Computed values

## Be2Zn6S6TeSe (space group Pm), Bi substituting for S (site 4 of 6), 1 in 12
DFT-PBEsol results
remark: doubtful
total spin magnetic moment of the cell: 0.362 Bohr magnetons
maximum spin magnetic moment on a single atom: 0.076 Bohr magnetons